First-principles data

ωB97X-D3(BJ) run on prereaction complex for gas-phase formation of W(NH₂)₂(CO)₅ from W(CO)₅ and N₂H₄ by oxidative addition (OA), singlet finished: interatomic distance for the N–N bond that undergoes cleavage = 1.43 angstrom, Mayer bond order of the N-N bond cleaved in the reaction = 1.06, r(W–N) for the shorter of the bonds formed in the reaction = 2.33 angstrom, tungsten–nitrogen Mayer bond order for the shorter bond formed during the reaction = 0.40, W···N separation for the longer bond made in the reaction = 3.20 angstrom, Mayer bond order (MBO) of the longer W–N bond made in the reaction = 0.00
ωB97X-D3(BJ) run on gaseous B(vinyl)3⁻, doublet, anion of: trivinylborane finished: center-to-ligand B-C separation = 1.556 angstrom, θ(C–B–C) = 120 degrees
RPBE on rescaled r²SCAN geometries run on one additional H atom incorporated in an amorphous Ru₅₀Ta₅₀ matrix, in one cell, at the highest saddle of the easiest endless path, with nearby atoms Ta 1.79, Ta 1.81, Ta 1.82 Å away, without zero-point energy (remark: the same calculation in r2SCAN missed its lab check on diffusion barriers; for H in metallic glasses such barriers are mostly above the measured ones; a learned potential made the glass) finished: activation energy for permeation per atom relative to H₂ gas = 0.34 eV, activation energy for diffusion = 0.40 eV
r²SCAN+rVV10 run on (0001) face of hexagonal-phase La₂O₃ after hydroxylation, with OH at an areal density of 10.0 nm⁻², C atom (in C4H12HfN2; bonded to 3 H and N; one of 4 alike) of the adsorbed product of the step O-H* + O-Hf(NMe2)3* → (O)2Hf(NMe2)2* + HNMe2 (earlier: Hf(NMe2)4 binds at O-H and loses NMe2 as HNMe2), coverage 0.83 per nm² (remark: one of several forms of this termination; the surface is metastable, as it has a lower form; the product may have lower forms) finished: shortest C–H bond = 1.10 angstrom, maximum C–H bond length = 1.11 angstrom, length of the C–N bond = 1.44 angstrom, height z (z = 0 at the top heavy atom of the adsorbate-free surface) = 3.2 angstrom
PBE0-D3(BJ)//ωB97X-D3(BJ) run on gas-phase reaction e + PtBr → Br⁺ + Pt + 2e (remark: not checked against measurements; includes a large, rough spin-orbit shift; a ground state's spin is unsure) finished: thermochemical threshold at 0 K = 14.68 eV
scalar-relativistic r²SCAN run on an isolated pair of neutral Ru and Sb atoms, lowest electronic state found finished: energy spacing of the two most stable electronic configurations identified at an interatomic distance of 1.8 Å = 0.25 eV, energy spacing of the two most stable electronic configurations identified at an interatomic distance of 2 Å = 0.20 eV
HSE06 on r²SCAN geometries run on ZnO in the P63mc structure containing 8.8×10²⁰ hydrogen impurities per cubic centimeter on 2.08% of the oxygen lattice positions, periodic array of neutral dopants, at the undoped r2SCAN lattice, site symmetry 3m, no spin-orbit coupling (remark: this method missed its lab check; another form is close in energy, and other methods may prefer it) finished: optical band gap widening of the undoped host with the same number of electrons in the rigid-band model = 1.134 eV, optical effective mass m*_opt from rigidly filling the undoped host's conduction band with as many electrons = 0.419 m_0, rigid-band unscreened plasma energy of the pristine host at equal electron density = 1.70 eV
r2SCAN run on amorphous form of InGaZnO₄, Ga atom (bonded to 4 O; 3.28 Å from the defect) at an O vacancy holding one H (charge -1; as H on metal; the missing O was bonded to 1 In, 1 Ga and 2 Zn; nearest metals Zn at 1.9 Å, Zn at 2.1 Å, In at 2.7 Å, Ga at 2.7 Å and Zn at 3.1 Å) (remark: not checked against measurements; a learned potential made the glass; metals trap two of the electrons, and in HSE06 such forms are almost never as stable as charge +1; without the cell's charged background, about 0.2 eV higher per unit of positive charge; with the core hole its sign may differ) finished: Ga 1s XPS binding energy shift (initial-state approximation) referenced to the mean of all Ga sites in the defect-free film = -0.18 eV, change in the atom's initial-state Ga 1s binding energy on introducing the defect = -0.20 eV
harmonic transition-state theory on r²SCAN+rVV10//rev-vdW-DF2 run on reaction Ru(PhEt)* → Ru(cyclo[C(CH2CH2)CHCHCHCHCH])* + H* on Ru(10-15), PhEt: ethylbenzene (remark: the same calculation in rev-vdW-DF2 missed its lab check on barriers) finished: log₁₀ of the forward rate constant k_f (s⁻¹) at 200 °C = 8.8, log₁₀ of the forward rate constant k_f (s⁻¹) at 300 °C = 9.4, log₁₀ of the forward rate constant k_f (s⁻¹) at 400 °C = 9.9, log10 of the reverse rate constant in s⁻¹ at 300 °C, per site at unit coverages = 5.7
harmonic transition-state theory on RPBE//rev-vdW-DF2 run on the reaction CH3C(CH)OH* → CH2C(CH)OH* + H* on Ni(111) finished: log₁₀ of the forward rate constant k_f (s⁻¹) at 200 °C = 3.9, log₁₀ of the forward rate constant k_f (s⁻¹) at 300 °C = 5.4, log₁₀ of the forward rate constant k_f (s⁻¹) at 400 °C = 6.4, log10 of the reverse rate constant in s⁻¹ at 300 °C, per site at unit coverages = 7.0
LAK on r²SCAN geometries run on amorphous 3:1:2 indium-gallium-zinc oxide, O atom (of a hydroxyl; neighbours Zn at 2.05 Å (which has 4 O), In at 2.39 Å (4 O), In at 2.64 Å (6 O); H at 0.977 Å; 0.98 Å from the defect) at interstitial H (charge -1; as a hydroxyl; nearest metals Zn at 2.3 Å, Zn at 2.5 Å, In at 2.6 Å, In at 2.6 Å and In at 2.9 Å) (remark: such values missed their lab check; a learned potential made the glass; it may ionize in a larger cell; metals trap two of the electrons, and in HSE06 such forms are almost never as stable as charge +1) finished: oxygen-17 quadrupolar coupling C_Q = -5.99 MHz, η (EFG) = 0.63
LAK on r²SCAN geometries run on amorphous In-Ga-Zn oxide (In:Ga:Zn = 1:3:2), Ga atom (bonded to 4 O; 3.76 Å from the defect) at interstitial H (charge +1; as a hydroxyl; nearest metals Ga at 2.4 Å, In at 2.7 Å, In at 2.7 Å, Ga at 3.0 Å and Zn at 3.3 Å) (remark: such values missed their lab check; a learned potential made the glass) finished: ⁷¹Ga quadrupole coupling C_Q (eQV_zz/h) = -11.2 MHz
r2SCAN run on NiAl [Pm3̄m], Cl bound to the Al vacancy, Cl next to 8 Ni and 5 Al (remark: not checked against measurements; the small cell strains the interstitial, raising its energy; the lone vacancy reconstructs, with one Ni atom moved from its own site to a site of Al) finished: binding energy E_b between the vacancy and the Cl interstitial (zero-point vibrations omitted, positive if binding is favourable) = 3.96 eV, interstitial Cl–vacancy binding energy including zero-point energy (positive = attractive) = 4.00 eV
LAK on r²SCAN geometries run on amorphous 2:1:1 indium-gallium-zinc oxide, O atom (bonded to 2 In and 1 Ga; 2.60 Å from the defect) at an O vacancy holding one H (charge -1; as H on metal; the missing O was bonded to 1 In, 1 Ga and 2 Zn; nearest metals In at 1.8 Å, Zn at 2.0 Å, Zn at 2.3 Å, Ga at 2.7 Å and Ga at 3.5 Å) (remark: such values missed their lab check; a learned potential made the glass; it may ionize in a larger cell; metals trap two of the electrons, and in HSE06 such forms are almost never as stable as charge +1; the sign means little, as η is near 1) finished: oxygen-17 quadrupolar coupling C_Q = -3.30 MHz
RPBE run on Mo [Im3̄m], in shear on (123) along [-1-11], other stresses relaxed (remark: the same calculation in r2SCAN missed its lab check) finished: τ_ideal (true shear stress, first peak) = 14.8 GPa
PBEsol ΔSCF on r²SCAN+rVV10 geometries run on GaN(10-10), with one OH on each top Ga and one H on each top N, surface Ga atom (bonded to O and 3 N; 1.7 Å below the surface's top heavy atom; one of 6 alike) (remark: its lab check passed, but had no case like this; its calibration, in a metal, may not carry over) finished: Ga 2p3/2 photoelectron peak position on a vacuum-referenced binding-energy scale calibrated with one experimental line = 1122.03 eV